Computed values

Compound	Space group	Case	Method	Remark	Result
alpha-Ti	P63/mmc	+1% biaxial strain in the (10-10) plane	HSE	-	density of states within about 0.2 eV of the Fermi level 0.561 states/eV per atom; mean Fermi velocity 4.208 10⁵ m/s
ScGaAlN3	P3m1	(0001)-plane biaxial strain: +1.5%, cell clamped out of plane	GGA-PBEsol	-	energy relative to the unstrained cell 7.406 meV/atom; mean in-plane stress, positive in tension 8.427 GPa
GdCuO2	P63/mmc	(0001)-plane biaxial strain: -3%, cell clamped out of plane	HSE	-	net magnetic moment 1.75 μB per atom
Mg5SSe4	R3m	-	HSE	doubtful: it includes the strain energy of another functional's geometry	formation energy -1.44 eV per atom
NiPtCuAl	Pmmm	-	HSE	doubtful	mean Fermi velocity 5.770 10⁵ m/s
calcium magnesium nitride	P-3m1	-	r²SCAN	-	mean lattice thermal conductivity at 300 K 16.96 W/(m K); lattice thermal conductivity across the c axis at 300 K 18.34 W/(m K); lattice thermal conductivity along the c axis at 300 K 14.22 W/(m K); mean lattice thermal conductivity at 300 K with a single isotope of each element 17.49 W/(m K)
SrAg2S2	I41/amd	uniaxial strain ε = -1% along [110]	r²SCAN	-	volume 23.8 Å³ per atom
NaKO	R3m	-	HSEsol	-	calculated band gap 2.79 eV